Relaxed structures from a DFT study of Mo on Si's site at the C core of the basal 30° Shockley partial in SiC (P63mc)

They can include metastable forms and reference structures, such as a clean host or a free molecule. Learned potentials proposed many of the starting structures, and made any amorphous part.

The defect in the dipole's cell (C448MoSi447, charge +2), relaxed in r2SCAN:
896
Lattice="19.1785 -20.1684 -0.681 18.2296 20.1684 0.7312 0 0 12.3107" pbc="T T T"
Si 17.152 0.31 0.037
Si 20.82 -2.199 0.136
C 15.396 -0.329 0.094
Si 11.867 0.254 0.051
C 17.267 -17.957 0.189
Si 20.821 -17.331 0.19
C 20.883 -15.441 0.246
C 20.897 -5.353 0.243
Si 19.106 -4.729 0.231
C 19.053 -2.833 0.162
C 24.432 -2.8 0.187
Si 15.496 -2.223 0.197
Si 26.209 -2.136 0.198
C 15.551 -15.434 0.284
Si 19.105 -14.807 0.258
C 19.139 -12.912 0.29
C 24.498 -12.924 0.312
Si 15.582 -12.288 0.324
Si 20.919 -12.286 0.29
C 15.592 -10.403 0.325
C 20.931 -10.397 0.302
Si 17.367 -9.772 0.302
Si 22.71 -9.759 0.323
C 17.362 -7.878 0.285
C 22.705 -7.86 0.318
Si 15.583 -7.263 0.299
Si 20.917 -7.242 0.284
C 15.562 -5.375 0.273
Si 13.784 -4.761 0.312
Si 24.473 -4.695 0.279
C 13.742 -2.861 0.278
Si 10.249 -2.332 0.33
C 13.805 -12.903 0.364
Si 26.28 -12.296 0.352
C 10.257 -10.39 0.426
C 26.286 -10.401 0.384
Si 12.036 -9.776 0.375
C 12.033 -7.892 0.356
Si 10.253 -7.291 0.416
Si 26.283 -7.208 0.392
C 10.249 -5.414 0.419
C 26.28 -5.299 0.359
Si 28.069 -9.762 0.452
C 28.066 -7.856 0.478
Si 8.478 -4.795 0.489
Si 29.894 -4.697 0.544
C 8.484 -2.909 0.522
Si 8.642 0.187 0.537
C 31.672 -5.351 0.596
C 29.939 -2.802 0.603
Si 4.989 -2.23 0.64
C 3.216 -2.845 0.66
Si 31.752 -2.191 0.689
C 5.067 -0.33 0.735
C 31.879 -0.297 0.835
Si 3.312 0.31 0.768
Si 35.416 0.321 0.834
Si 30.141 0.345 0.909
C 8.782 2.068 0.923
C 3.417 2.202 0.865
Si 6.987 2.794 0.914
C 30.202 2.243 1.025
Si 33.735 2.846 0.96
C 7.08 4.684 0.99
Si 5.282 5.348 0.957
Si 28.48 2.972 1.142
Si 10.717 5.319 1.091
Si 32.015 5.375 1.069
C 10.688 7.214 1.127
C 28.49 4.828 1.163
Si 26.71 5.421 1.241
C 26.708 7.298 1.232
Si 12.482 7.861 1.211
Si 28.488 7.904 1.172
C 12.464 9.754 1.219
Si 24.927 10.397 1.226
C 24.928 12.281 1.22
Si 12.473 12.926 1.249
C 24.999 2.252 1.316
Si 12.558 2.806 1.329
C 12.5 4.69 1.265
C 23.183 4.753 1.324
Si 16.088 5.354 1.333
Si 21.408 5.374 1.345
C 16.055 7.247 1.287
C 21.385 7.265 1.311
Si 17.834 7.879 1.307
Si 23.156 7.897 1.285
C 17.819 9.766 1.293
C 23.15 9.777 1.265
Si 14.252 10.394 1.264
Si 19.599 10.4 1.292
C 14.253 12.291 1.282
C 19.603 12.293 1.298
Si 17.828 12.916 1.307
Si 23.157 12.905 1.267
C 17.852 14.805 1.337
C 23.172 14.79 1.296
Si 16.079 15.439 1.337
Si 21.406 15.428 1.333
Si 25.075 0.353 1.438
C 14.346 2.189 1.434
C 19.708 2.216 1.431
Si 17.927 2.839 1.431
Si 23.226 2.865 1.373
C 17.868 4.727 1.363
C 16.13 17.334 1.398
Si 17.918 17.963 1.413
C 23.343 -0.297 1.528
Si 19.812 0.32 1.538
C 18 19.859 1.491
C 18.061 -0.322 1.579
Si 14.463 0.292 1.607
C 19.927 -17.959 1.716
Si 18.159 -17.328 1.736
C 16.395 -2.846 1.735
C 21.73 -2.822 1.697
Si 18.154 -2.212 1.689
Si 23.502 -2.181 1.691
C 12.663 -0.35 1.702
C 18.213 -15.439 1.791
Si 16.442 -14.804 1.823
Si 21.779 -14.81 1.794
C 21.816 -12.914 1.827
Si 18.248 -12.288 1.834
Si 23.598 -12.286 1.848
C 18.259 -10.401 1.839
Si 20.036 -9.766 1.838
C 14.694 -7.88 1.847
C 20.03 -7.871 1.825
Si 18.247 -7.253 1.817
C 18.226 -5.364 1.782
C 23.581 -5.334 1.82
Si 16.444 -4.742 1.794
Si 21.782 -4.717 1.777
C 27.206 -2.721 1.817
Si 12.833 -2.247 1.81
C 16.47 -12.912 1.854
Si 12.923 -12.276 1.913
C 12.927 -10.397 1.906
C 23.608 -10.395 1.868
Si 14.702 -9.773 1.867
Si 25.389 -9.754 1.914
C 25.387 -7.847 1.92
Si 12.914 -7.271 1.883
Si 23.596 -7.227 1.861
C 12.894 -5.379 1.867
Si 11.115 -4.767 1.941
Si 27.19 -4.652 1.904
C 11.067 -2.832 1.946
Si 9.364 -9.777 1.974
C 9.362 -7.898 1.96
Si 7.588 -7.281 2.019
Si 28.965 -7.22 2.035
C 7.596 -5.4 2.04
C 28.975 -5.318 2.051
Si 5.834 -4.758 2.099
Si 7.656 -2.283 2.101
Si 29.051 -2.158 2.144
Si 32.58 -4.721 2.159
C 5.871 -2.859 2.155
C 32.631 -2.825 2.227
Si 2.341 -2.211 2.21
C 7.816 -0.378 2.164
Si 34.429 -2.2 2.264
C 2.416 -0.314 2.286
Si 0.659 0.318 2.311
Si 6.003 0.276 2.262
Si 27.635 0.551 2.348
C 34.519 -0.306 2.363
Si 32.76 0.33 2.4
C 6.108 2.171 2.433
Si 4.314 2.824 2.421
C 29.274 -0.293 2.454
C 32.844 2.22 2.494
C 4.388 4.714 2.484
Mo 9.813 2.716 2.561
Si 31.09 2.861 2.565
C 31.124 4.751 2.614
Si 7.945 5.339 2.554
C 8.003 7.229 2.584
C 27.62 2.369 2.705
C 9.785 4.698 2.652
Si 29.369 5.419 2.694
C 29.376 7.296 2.703
Si 9.791 7.86 2.658
C 9.787 9.754 2.682
Si 11.571 10.398 2.748
Si 25.853 2.918 2.826
C 25.828 4.792 2.799
Si 13.413 5.34 2.808
Si 24.056 5.397 2.846
C 13.378 7.233 2.766
C 24.044 7.283 2.821
Si 15.164 7.872 2.815
Si 20.497 7.885 2.848
Si 25.819 7.903 2.777
C 15.145 9.76 2.809
C 20.486 9.771 2.83
C 25.815 9.778 2.758
Si 16.929 10.397 2.83
Si 22.263 10.402 2.809
C 11.569 12.3 2.773
C 16.932 12.292 2.842
C 22.267 12.291 2.809
Si 15.153 12.918 2.831
Si 20.494 12.914 2.837
C 11.682 2.116 2.938
C 22.358 2.23 2.932
C 15.196 4.714 2.874
C 20.529 4.736 2.896
Si 18.752 5.363 2.894
C 18.723 7.256 2.853
C 15.177 14.808 2.861
C 20.515 14.802 2.867
Si 18.746 15.435 2.885
C 18.792 17.33 2.942
C 26.055 -0.247 2.991
Si 22.449 0.335 3.049
C 17.043 2.205 2.98
Si 15.258 2.828 2.96
Si 20.582 2.848 2.955
C 15.407 -0.335 3.138
C 20.7 -0.311 3.096
Si 17.159 0.309 3.094
C 19.051 -2.833 3.242
Si 20.817 -2.199 3.216
C 17.267 -17.956 3.266
Si 20.823 -17.331 3.267
C 20.884 -15.442 3.324
Si 19.106 -14.807 3.335
C 15.564 -5.376 3.347
C 20.896 -5.353 3.322
Si 19.106 -4.729 3.31
C 13.745 -2.868 3.335
C 24.448 -2.787 3.263
Si 15.498 -2.228 3.262
Si 26.236 -2.117 3.281
Si 11.826 0.199 3.324
C 15.551 -15.434 3.361
C 13.805 -12.903 3.441
C 19.139 -12.913 3.367
C 24.497 -12.921 3.39
Si 15.583 -12.288 3.4
Si 20.92 -12.286 3.368
Si 26.281 -12.297 3.442
C 15.592 -10.403 3.399
C 20.931 -10.397 3.38
Si 17.368 -9.772 3.379
Si 22.71 -9.76 3.401
C 12.033 -7.892 3.433
C 17.362 -7.879 3.361
C 22.705 -7.862 3.396
Si 15.583 -7.264 3.377
Si 20.917 -7.243 3.363
C 26.282 -5.299 3.435
Si 13.786 -4.765 3.385
Si 24.479 -4.688 3.356
C 10.256 -10.388 3.504
C 26.287 -10.401 3.462
Si 12.036 -9.776 3.451
Si 28.069 -9.762 3.531
Si 10.253 -7.292 3.484
Si 26.284 -7.208 3.469
C 10.248 -5.415 3.49
C 28.067 -7.855 3.555
Si 8.475 -4.799 3.58
Si 29.893 -4.698 3.626
C 8.474 -2.915 3.636
Si 10.234 -2.334 3.591
C 31.672 -5.35 3.675
C 3.217 -2.844 3.732
C 29.935 -2.803 3.693
Si 4.991 -2.228 3.711
Si 31.747 -2.186 3.773
C 5.078 -0.328 3.781
Si 8.582 0.191 3.798
Si 3.317 0.309 3.827
C 31.859 -0.293 3.931
Si 35.418 0.321 3.912
C 3.421 2.201 3.943
Si 30.101 0.353 4.004
Si 6.962 2.825 4.005
Si 33.736 2.847 4.037
Si 5.276 5.355 4.042
C 8.802 2.153 4.077
C 30.204 2.241 4.109
C 7.076 4.698 4.075
Si 32.016 5.375 4.146
C 10.226 -0.503 4.165
Si 28.474 2.928 4.229
C 28.486 4.803 4.245
Si 10.737 5.332 4.246
C 10.697 7.222 4.207
C 12.517 4.687 4.34
Si 26.713 5.415 4.319
C 26.709 7.295 4.309
Si 12.486 7.867 4.289
Si 28.487 7.906 4.25
C 12.467 9.757 4.297
C 23.15 9.777 4.342
Si 14.254 10.396 4.342
Si 24.927 10.398 4.303
C 24.929 12.283 4.297
Si 12.473 12.926 4.327
Si 23.157 12.906 4.343
C 24.999 2.262 4.391
Si 23.227 2.866 4.448
C 17.868 4.725 4.441
C 23.183 4.754 4.401
Si 16.087 5.353 4.413
Si 21.408 5.374 4.422
C 16.054 7.246 4.366
C 21.385 7.266 4.388
Si 17.834 7.879 4.385
Si 23.156 7.897 4.362
C 17.819 9.766 4.371
Si 19.599 10.4 4.37
C 14.253 12.292 4.36
C 19.603 12.293 4.376
Si 17.828 12.916 4.385
C 17.852 14.805 4.415
C 23.172 14.793 4.369
Si 16.08 15.439 4.415
Si 21.406 15.429 4.408
Si 25.114 0.37 4.499
C 14.386 2.188 4.513
C 19.707 2.215 4.51
Si 12.604 2.803 4.481
Si 17.925 2.836 4.511
C 16.131 17.334 4.475
Si 17.918 17.963 4.491
C 23.364 -0.289 4.589
Si 19.803 0.319 4.618
C 18.001 19.859 4.57
C 18.044 -0.32 4.66
Si 14.557 0.288 4.676
C 19.93 -17.96 4.794
Si 18.161 -17.329 4.814
C 16.384 -2.843 4.814
C 21.734 -2.819 4.772
Si 18.148 -2.211 4.768
Si 23.507 -2.173 4.763
C 12.862 -0.376 4.771
C 18.213 -15.439 4.869
Si 16.442 -14.805 4.901
Si 21.778 -14.807 4.874
C 16.469 -12.911 4.932
C 21.815 -12.913 4.905
Si 18.248 -12.288 4.911
Si 23.599 -12.287 4.93
C 18.258 -10.401 4.917
C 23.609 -10.395 4.947
Si 14.707 -9.778 4.944
Si 20.035 -9.766 4.916
C 14.705 -7.893 4.925
C 20.029 -7.871 4.903
Si 18.246 -7.253 4.895
Si 23.596 -7.227 4.937
C 12.928 -5.418 4.945
C 18.223 -5.363 4.86
C 23.582 -5.334 4.894
Si 16.439 -4.74 4.873
Si 21.784 -4.715 4.853
C 27.197 -2.731 4.898
Si 12.883 -2.28 4.889
Si 12.923 -12.275 4.99
C 12.928 -10.396 4.984
Si 25.39 -9.754 4.993
C 9.364 -7.89 5.039
C 25.388 -7.846 4.998
Si 12.931 -7.29 4.961
Si 11.155 -4.844 5.017
Si 27.188 -4.656 4.982
C 11.169 -3.008 5.018
Si 9.366 -9.773 5.052
Si 7.587 -7.282 5.098
Si 28.965 -7.222 5.113
C 7.589 -5.404 5.12
C 28.973 -5.322 5.13
Si 5.826 -4.761 5.178
Si 32.582 -4.722 5.236
C 5.842 -2.867 5.235
Si 7.598 -2.265 5.188
Si 29.022 -2.147 5.223
C 32.636 -2.828 5.302
Si 2.349 -2.211 5.288
Si 34.431 -2.201 5.341
C 7.614 -0.346 5.275
C 2.435 -0.314 5.363
C 34.526 -0.306 5.438
Si 0.668 0.317 5.389
Si 5.916 0.298 5.356
C 29.161 -0.262 5.515
Si 32.771 0.331 5.469
C 6.099 2.187 5.516
Si 4.314 2.836 5.504
C 32.847 2.221 5.571
Si 31.094 2.864 5.639
C 4.384 4.721 5.563
Si 7.998 5.322 5.643
Si 9.863 2.781 5.746
C 9.805 4.666 5.714
C 31.126 4.752 5.691
C 8.009 7.224 5.662
Si 9.792 7.862 5.74
C 27.591 2.373 5.778
Si 29.371 5.421 5.763
C 13.378 7.232 5.845
C 29.377 7.298 5.777
C 9.788 9.758 5.759
C 25.816 9.78 5.835
Si 11.572 10.399 5.827
C 10.248 -0.512 5.893
Si 25.838 2.929 5.9
C 25.822 4.798 5.878
Si 13.414 5.337 5.899
Si 24.053 5.401 5.924
C 18.723 7.256 5.931
C 24.042 7.285 5.899
Si 15.163 7.872 5.894
Si 20.498 7.886 5.925
Si 25.819 7.904 5.854
C 15.145 9.76 5.887
C 20.487 9.771 5.908
Si 16.929 10.397 5.908
Si 22.264 10.402 5.886
C 11.569 12.301 5.851
C 16.932 12.292 5.919
C 22.268 12.293 5.886
Si 15.154 12.918 5.909
Si 20.495 12.915 5.915
C 15.178 14.807 5.939
C 20.517 14.803 5.944
C 25.948 -0.285 6.048
C 11.659 2.153 5.97
C 22.362 2.23 6.009
Si 20.584 2.848 6.033
C 15.198 4.714 5.957
C 20.53 4.736 5.974
Si 18.753 5.363 5.972
Si 18.748 15.436 5.963
C 18.796 17.331 6.02
Si 22.46 0.336 6.116
Si 27.59 0.554 6.141
C 17.046 2.206 6.066
Si 15.261 2.826 6.05
C 20.709 -0.311 6.169
Si 11.878 0.252 6.22
Si 17.157 0.309 6.194
C 17.267 -17.957 6.344
Si 20.826 -17.331 6.346
C 19.053 -2.833 6.317
C 24.432 -2.8 6.342
Si 20.82 -2.199 6.291
C 15.402 -0.332 6.253
C 15.55 -15.434 6.44
C 20.884 -15.442 6.402
Si 19.107 -14.807 6.413
C 19.139 -12.913 6.445
Si 20.92 -12.286 6.446
C 17.362 -7.879 6.44
Si 20.917 -7.242 6.44
C 15.564 -5.376 6.429
C 20.897 -5.353 6.399
Si 19.106 -4.729 6.386
Si 24.473 -4.694 6.434
C 13.746 -2.866 6.437
Si 15.499 -2.224 6.354
Si 26.208 -2.136 6.353
C 13.805 -12.903 6.519
C 24.5 -12.925 6.468
Si 15.582 -12.288 6.48
Si 26.285 -12.301 6.516
C 15.592 -10.403 6.48
C 20.931 -10.397 6.458
C 26.287 -10.402 6.54
Si 12.036 -9.776 6.531
Si 17.367 -9.772 6.457
Si 22.71 -9.759 6.479
C 12.033 -7.892 6.512
C 22.705 -7.86 6.473
Si 15.583 -7.263 6.455
Si 26.284 -7.208 6.548
C 26.28 -5.299 6.514
Si 13.785 -4.763 6.47
Si 10.251 -2.325 6.491
C 10.257 -10.39 6.582
Si 28.069 -9.762 6.609
C 28.066 -7.855 6.633
Si 10.253 -7.289 6.571
C 10.249 -5.412 6.574
Si 8.478 -4.79 6.646
Si 29.894 -4.697 6.699
C 8.486 -2.902 6.68
Si 8.671 0.243 6.733
C 31.672 -5.35 6.752
C 3.218 -2.844 6.815
C 29.939 -2.801 6.759
Si 4.992 -2.226 6.799
Si 31.752 -2.191 6.844
C 5.073 -0.327 6.892
Si 3.317 0.31 6.924
C 31.879 -0.297 6.99
Si 35.416 0.321 6.99
C 3.423 2.202 7.023
Si 30.141 0.345 7.065
C 8.85 2.116 7.128
Si 7.045 2.795 7.087
Si 33.735 2.846 7.115
C 7.09 4.686 7.148
Si 5.295 5.344 7.118
C 30.201 2.243 7.18
Si 32.015 5.375 7.224
Si 28.48 2.972 7.297
C 28.49 4.828 7.318
Si 10.712 5.316 7.299
C 10.693 7.218 7.285
Si 28.488 7.904 7.327
C 12.504 4.687 7.424
Si 26.71 5.42 7.396
C 16.055 7.248 7.444
C 26.708 7.298 7.387
Si 12.479 7.864 7.368
Si 23.156 7.897 7.44
C 12.466 9.756 7.374
C 17.819 9.767 7.449
C 23.15 9.777 7.42
Si 14.252 10.395 7.419
Si 19.599 10.4 7.448
Si 24.927 10.398 7.382
C 14.253 12.292 7.438
C 24.928 12.281 7.376
Si 12.473 12.927 7.404
Si 23.157 12.906 7.422
C 24.999 2.252 7.472
Si 12.549 2.793 7.533
Si 23.226 2.865 7.529
C 17.87 4.727 7.52
C 23.183 4.753 7.479
Si 16.089 5.355 7.492
Si 21.408 5.373 7.501
C 21.385 7.265 7.466
Si 17.834 7.879 7.463
C 19.603 12.293 7.453
Si 17.828 12.916 7.463
C 17.851 14.805 7.492
C 23.173 14.793 7.451
Si 16.079 15.439 7.493
Si 21.407 15.429 7.488
Si 25.075 0.353 7.594
C 14.35 2.19 7.589
C 19.71 2.216 7.588
Si 17.929 2.839 7.591
C 16.13 17.334 7.553
Si 17.918 17.963 7.569
C 18 19.859 7.646
C 18.062 -0.322 7.737
C 23.343 -0.297 7.684
Si 19.813 0.32 7.695
Si 18.155 -2.212 7.846
Si 23.502 -2.181 7.846
Si 14.463 0.295 7.765
C 19.927 -17.959 7.87
Si 18.16 -17.328 7.891
C 18.213 -15.439 7.947
Si 21.785 -14.812 7.95
C 18.226 -5.364 7.937
Si 21.782 -4.717 7.932
C 16.396 -2.846 7.892
C 21.73 -2.822 7.853
C 12.667 -0.353 7.858
Si 16.442 -14.805 7.978
C 16.47 -12.912 8.009
C 21.817 -12.915 7.982
Si 18.248 -12.289 7.989
Si 23.6 -12.289 8.004
C 18.259 -10.401 7.995
C 23.608 -10.395 8.024
Si 14.702 -9.773 8.022
Si 20.036 -9.766 7.993
C 14.694 -7.88 8.003
C 20.03 -7.871 7.98
Si 12.914 -7.27 8.039
Si 18.248 -7.253 7.972
Si 23.596 -7.228 8.017
C 12.895 -5.38 8.023
C 23.581 -5.334 7.976
Si 16.444 -4.742 7.95
C 27.206 -2.721 7.972
Si 12.833 -2.242 7.966
Si 12.923 -12.276 8.069
C 12.927 -10.397 8.061
Si 9.364 -9.777 8.129
Si 25.39 -9.755 8.069
C 9.362 -7.898 8.116
C 25.387 -7.847 8.076
Si 11.115 -4.765 8.097
Si 27.19 -4.652 8.059
C 11.068 -2.832 8.102
Si 7.589 -7.28 8.174
Si 28.965 -7.22 8.19
C 7.597 -5.4 8.194
C 28.975 -5.318 8.207
Si 5.836 -4.754 8.255
Si 32.58 -4.721 8.315
C 5.874 -2.855 8.31
Si 7.661 -2.265 8.262
Si 29.051 -2.158 8.299
C 7.826 -0.366 8.33
C 32.631 -2.825 8.382
Si 2.341 -2.211 8.365
Si 34.429 -2.2 8.42
C 2.416 -0.314 8.44
Si 6.018 0.285 8.42
C 34.519 -0.306 8.518
Si 0.66 0.318 8.465
Si 27.635 0.551 8.503
C 29.274 -0.293 8.609
Si 32.759 0.33 8.555
C 6.125 2.174 8.588
C 32.844 2.219 8.649
Si 4.335 2.822 8.578
C 4.392 4.713 8.639
Si 31.09 2.861 8.721
Si 7.997 5.317 8.714
C 8.008 7.223 8.74
Si 9.793 2.736 8.777
C 9.792 4.648 8.785
C 31.124 4.751 8.769
Si 29.369 5.418 8.849
Si 9.79 7.859 8.812
C 9.787 9.757 8.837
C 27.62 2.369 8.861
C 13.378 7.234 8.921
C 29.376 7.296 8.858
Si 25.819 7.903 8.932
C 25.815 9.778 8.913
Si 11.57 10.398 8.903
C 11.569 12.301 8.928
Si 25.853 2.918 8.981
C 15.195 4.715 9.031
C 25.828 4.792 8.954
Si 13.407 5.338 8.964
Si 24.056 5.397 9.001
C 18.723 7.256 9.009
C 24.044 7.283 8.977
Si 15.161 7.872 8.971
Si 20.497 7.886 9.003
C 15.145 9.761 8.964
C 20.487 9.771 8.985
Si 16.929 10.397 8.985
Si 22.263 10.402 8.964
C 16.932 12.292 8.997
C 22.267 12.291 8.963
Si 15.153 12.918 8.986
Si 20.495 12.914 8.992
C 15.177 14.808 9.016
C 20.515 14.802 9.021
Si 18.746 15.435 9.04
C 26.055 -0.247 9.147
C 11.609 2.136 9.059
C 17.041 2.206 9.138
C 22.358 2.23 9.088
Si 15.251 2.827 9.116
Si 20.582 2.848 9.112
C 20.53 4.737 9.052
Si 18.753 5.363 9.05
C 18.792 17.33 9.097
Si 22.449 0.335 9.204
C 15.406 -0.334 9.295
C 20.701 -0.311 9.252
Si 17.157 0.309 9.251
C 17.267 -17.957 9.421
Si 20.825 -17.331 9.42
C 19.051 -2.833 9.398
C 24.448 -2.787 9.418
Si 15.496 -2.226 9.418
Si 20.817 -2.199 9.372
Si 26.236 -2.117 9.437
C 15.551 -15.434 9.516
C 20.884 -15.442 9.478
Si 19.107 -14.807 9.49
C 19.139 -12.913 9.522
C 24.497 -12.923 9.545
Si 20.92 -12.287 9.522
C 20.931 -10.397 9.535
Si 17.367 -9.772 9.534
C 17.362 -7.879 9.516
Si 15.583 -7.263 9.532
Si 20.917 -7.243 9.518
C 15.564 -5.376 9.503
C 20.896 -5.353 9.478
Si 13.785 -4.762 9.541
Si 19.106 -4.729 9.465
Si 24.479 -4.688 9.511
C 13.744 -2.867 9.491
Si 11.796 0.248 9.455
C 13.805 -12.903 9.596
Si 15.583 -12.288 9.556
Si 26.283 -12.301 9.59
C 15.592 -10.403 9.555
C 26.287 -10.403 9.618
Si 12.036 -9.776 9.607
Si 22.71 -9.76 9.556
C 12.033 -7.892 9.589
C 22.705 -7.862 9.551
Si 10.253 -7.291 9.639
Si 26.284 -7.208 9.624
C 10.248 -5.417 9.645
C 26.282 -5.299 9.59
C 10.256 -10.389 9.66
Si 28.068 -9.762 9.684
C 28.066 -7.855 9.71
Si 8.476 -4.798 9.733
Si 10.23 -2.325 9.746
C 31.672 -5.35 9.83
Si 29.893 -4.698 9.781
C 8.474 -2.92 9.789
C 29.935 -2.803 9.849
C 3.216 -2.844 9.886
Si 4.991 -2.227 9.865
Si 31.747 -2.186 9.929
C 5.075 -0.328 9.932
Si 8.591 0.249 9.972
Si 3.318 0.31 9.979
C 31.859 -0.293 10.087
Si 35.418 0.321 10.067
C 3.421 2.202 10.093
Si 30.101 0.353 10.16
C 8.805 2.133 10.226
Si 7.024 2.806 10.165
Si 33.736 2.847 10.192
C 7.079 4.694 10.227
Si 5.29 5.348 10.194
C 10.218 -0.51 10.307
C 30.204 2.24 10.264
Si 32.016 5.375 10.301
Si 28.474 2.928 10.384
C 28.486 4.803 10.4
Si 10.705 5.306 10.351
C 10.69 7.213 10.36
Si 12.476 7.861 10.442
Si 28.487 7.906 10.405
C 24.999 2.262 10.546
C 12.504 4.69 10.492
Si 26.713 5.415 10.474
C 16.054 7.247 10.521
C 21.385 7.266 10.544
C 26.709 7.296 10.465
Si 17.833 7.879 10.54
Si 23.156 7.897 10.517
C 12.465 9.755 10.452
C 17.819 9.766 10.527
C 23.15 9.777 10.498
Si 14.251 10.394 10.496
Si 19.599 10.4 10.525
Si 24.927 10.398 10.458
C 14.253 12.292 10.515
C 19.603 12.293 10.531
C 24.929 12.282 10.452
Si 12.473 12.926 10.482
Si 17.828 12.916 10.541
Si 23.157 12.906 10.497
C 23.172 14.792 10.523
Si 12.548 2.801 10.583
Si 23.227 2.866 10.604
C 17.867 4.726 10.597
C 23.183 4.754 10.556
Si 16.086 5.353 10.566
Si 21.409 5.374 10.578
C 17.852 14.805 10.571
Si 16.08 15.439 10.57
Si 21.406 15.429 10.563
C 16.131 17.333 10.63
Si 17.918 17.963 10.646
C 23.364 -0.289 10.744
Si 25.115 0.37 10.654
C 14.357 2.192 10.659
C 19.706 2.215 10.667
Si 17.923 2.837 10.666
C 18.001 19.859 10.725
C 18.043 -0.32 10.816
Si 14.542 0.295 10.825
Si 19.802 0.32 10.774
C 19.93 -17.96 10.948
C 21.734 -2.819 10.928
Si 18.147 -2.21 10.923
Si 23.507 -2.173 10.919
C 12.847 -0.365 10.913
Si 18.161 -17.329 10.969
C 18.213 -15.439 11.024
Si 21.778 -14.807 11.027
C 18.222 -5.363 11.015
C 23.582 -5.334 11.05
Si 16.438 -4.74 11.028
Si 21.784 -4.715 11.008
C 16.384 -2.842 10.97
Si 12.876 -2.268 11.038
Si 16.442 -14.805 11.056
C 16.469 -12.911 11.087
C 21.814 -12.912 11.06
Si 12.923 -12.275 11.146
Si 18.248 -12.288 11.066
Si 23.598 -12.288 11.081
C 12.928 -10.396 11.139
C 18.258 -10.401 11.072
C 23.608 -10.395 11.102
Si 14.707 -9.778 11.1
Si 20.035 -9.766 11.071
Si 25.39 -9.754 11.145
C 14.705 -7.893 11.08
C 20.029 -7.871 11.058
Si 12.931 -7.29 11.116
Si 18.245 -7.253 11.05
Si 23.596 -7.227 11.093
C 12.928 -5.418 11.1
Si 27.188 -4.656 11.138
C 27.197 -2.732 11.053
Si 9.366 -9.773 11.207
C 9.364 -7.89 11.194
C 25.388 -7.846 11.153
Si 11.155 -4.844 11.17
C 11.168 -3.01 11.171
Si 7.587 -7.282 11.253
Si 28.965 -7.222 11.268
C 7.588 -5.406 11.275
C 28.973 -5.322 11.285
Si 5.824 -4.764 11.333
Si 7.593 -2.272 11.335
Si 32.582 -4.722 11.391
C 5.837 -2.874 11.389
Si 2.348 -2.211 11.442
Si 29.022 -2.147 11.378
C 7.597 -0.374 11.415
C 32.636 -2.828 11.457
Si 34.431 -2.201 11.496
C 2.434 -0.314 11.517
Si 0.667 0.317 11.543
Si 5.912 0.294 11.505
C 34.526 -0.306 11.593
Si 32.771 0.331 11.624
C 29.161 -0.262 11.67
C 6.083 2.185 11.661
C 32.847 2.221 11.727
Si 4.311 2.834 11.653
C 4.382 4.721 11.715
Si 9.804 2.739 11.803
Si 31.094 2.864 11.795
C 31.126 4.752 11.846
Si 7.992 5.319 11.783
C 8.005 7.222 11.818
C 27.591 2.373 11.934
C 9.792 4.647 11.86
Si 29.371 5.421 11.919
C 29.377 7.298 11.933
Si 9.787 7.858 11.882
C 9.787 9.755 11.915
C 10.24 -0.52 12.04
C 25.822 4.798 12.033
Si 13.407 5.337 12.034
C 13.376 7.232 11.999
Si 15.161 7.871 12.047
Si 25.819 7.904 12.009
C 15.144 9.76 12.042
C 25.816 9.78 11.99
Si 11.57 10.397 11.98
Si 22.264 10.402 12.041
C 11.569 12.3 12.006
C 22.268 12.292 12.041
C 11.63 2.153 12.123
Si 25.838 2.929 12.056
C 15.192 4.714 12.11
C 20.53 4.736 12.129
Si 18.753 5.363 12.126
Si 24.053 5.401 12.079
C 18.723 7.256 12.086
C 24.042 7.285 12.054
Si 20.498 7.886 12.081
C 20.487 9.771 12.063
Si 16.929 10.397 12.063
C 16.932 12.291 12.075
Si 15.153 12.917 12.064
Si 20.495 12.914 12.07
C 15.178 14.807 12.094
C 20.517 14.803 12.099
Si 18.747 15.436 12.118
C 25.948 -0.285 12.203
C 17.037 2.206 12.219
C 22.361 2.23 12.165
Si 15.248 2.827 12.187
Si 20.584 2.848 12.188
C 18.796 17.331 12.175
C 20.709 -0.311 12.324
Si 22.46 0.336 12.271
Si 27.59 0.554 12.297
